Simulation summary

CeAg2Ga (Fm-3m) was studied in r²SCAN, where its cell volume per atom equals 21 Å^3/atom.

Within optB86b-vdW, Mg3Pt3Ge (R-3m) is found to have a theoretical bandgap of 0.0 eV.

Within HSE06+D3(BJ), P2Te3 (C2/m) is found to have an E_f of 0.1 eV atom⁻¹.

ScAlN2 (R3m) was studied in PET-MAD-S 1.6 (machine-learned potential), where its lattice thermal conductivity (κxx + κyy + κzz)/3 at room temperature equals 75.30 W/(m·K), its lattice thermal conductivity κ⊥ (normal to c) at room temperature equals 87.03 W/(m·K), its c-axis κ_lat at room temperature equals 51.84 W/(m·K) and its orientation-averaged phonon thermal conductivity at room temperature for isotopically pure material equals 75.35 W/(m·K).

ZrTiAg (I4mm) was studied in PBEsol, where its elastic Debye temperature θD equals 314.6 K.

Within LDA, Ga5AlP4Sb2 (Pmm2) (ε_biax = +1.5% in the (001) plane, all other strains zero) is found to have a theoretical minimum direct band gap of 0.232 eV.

In5N4P (R3m) (-1.5% axial strain in the [0001] direction) was studied in PBEsol, where its cell volume per atom equals 17 Å^3/atom.

Within MACE-MPA-0 (machine-learned potential), ZrZn3 (Pm-3m) (remark: without LO-TO splitting) is found to have a maximum zone-center phonon frequency (no LO-TO splitting) of 178 cm-1.

Sc2ZrIn (P4/mmm) (biaxially strained by +2% in the (001) plane) was studied in PBEsol, where its lowest ω_opt(Γ) (< 0 if imaginary) equals 109.5 cm-1.

Within optB88-vdW, Ca2Sn2SiP (P4mm) (keeping the Ca2Sn2AsP lattice) is found to have an average DOS within approximately ±0.2 eV of the Fermi level of 0.418 states/eV per atom.

PdPt5Ag2 (Immm) was studied in PBEsol (remark: without LO-TO splitting), where its maximum zone-center phonon frequency (no LO-TO splitting) equals 222 cm-1.

MnRu2Sn (Fm-3m) was studied in LDA (remark: not the ground state), where its E_f equals 0.0 eV atom⁻¹.

In2Ga2SSe3 (Pm) (ε_biax = -3% in the (001) plane, all other strains zero) was studied in HSE06+D3(BJ) (remark: without LO-TO splitting), where its maximum zone-center phonon frequency (no LO-TO splitting) equals 333 cm-1.

LuScSe2BrCl (Pmm2) was studied in r²SCAN, where its theoretical bandgap equals 1.8 eV.

CoS (P63/mmc) (on the lattice of TaS) was studied in r²SCAN, where its lowest ω_opt(Γ) (< 0 if imaginary) equals -189.3 cm-1.

Within OFR2, β-ZrSi (Cmcm) is found to have an average DOS within approximately ±0.2 eV of the Fermi level of 0.280 states/eV per atom.